First-principles data

- amorphous ternary oxide containing gallium and zinc in a mole ratio of 1 to 5, Zn atom (bonded to 4 O at 1.90 to 2.07 Å) (the lower in coupling of 2 such), quenched sample no. 3, free of defects: HSE06 on r²SCAN geometries (remark: such values missed their lab check; a learned potential made the glass) zinc-67 quadrupolar coupling C_Q 22.4 MHz